First-principles data

Calculations on a Ga atom occupying a Sn lattice site in inverse Heusler Mn₂RuSn in F4̄3m (1/8 substitution) with r2SCAN meta-GGA (remark: doubtful: the run may have ended in a false, metastable or unconverged electronic or spin state) yield a lattice constant a of 6.280 Å, a mean distance from the doped site to its 8 nearest neighbours of 2.633 Å and a change in volume per atom of -1.410 %.